Calculated properties

| crystal | symmetry | method | result |
|---|---|---|---|
| orthorhombic PtRuScZn | #47 | DFT (r2SCAN) | field gradient's asymmetry (Ru) 0.32 |
| tetragonal IrNiO₆Sb | #102 | r2SCAN+U | field gradient's asymmetry (Ni) 0.14; field gradient Vzz (Ir) 25.1 ×10²¹ V/m²; field gradient's asymmetry (Ir) 0.13 |
| tetragonal As₂CoIrSr | #119 | DFT (r2SCAN) | field gradient's asymmetry (As) 0.78 |
| monoclinic Al₃InY₃ | #12 | DFT (r2SCAN) | field gradient's asymmetry (In) 0.46 |
| monoclinic InIrLa | #12 | DFT (r2SCAN) | field gradient's asymmetry (La) 0.58; field gradient Vzz (Ir) 47.4 ×10²¹ V/m²; field gradient's asymmetry (Ir) 0.53 |
| orthorhombic AlCu₃Y₄ | #25 | DFT (r2SCAN) | field gradient's asymmetry (Al) 0.06 |
| monoclinic FeIr₃Ru | #12 | DFT (r2SCAN) | field gradient's asymmetry (Ru) 0.01 |
| orthorhombic MoPt₂V | #65 | DFT (r2SCAN) | field gradient's asymmetry (V) 0.57; field gradient Vzz (Pt) -8.20 ×10²¹ V/m²; field gradient's asymmetry (Pt) 0.05 |
| monoclinic NiPt₃V | #15 | DFT (r2SCAN) | field gradient's asymmetry (Ni) 0.85 |
| monoclinic CuHgI₂ | #10 | r2SCAN+rVV10 | field gradient's asymmetry (Cu) 0.30; field gradient Vzz (Hg) -32.2 ×10²¹ V/m²; field gradient's asymmetry (Hg) 0.40 |
| orthorhombic AgAuMnO₄ | #74 | r2SCAN+U | field gradient's asymmetry (Mn) 0.23 |
| monoclinic AlCa₂O₆Os | #14 | DFT (r2SCAN) | field gradient's asymmetry (Al) 0.10 |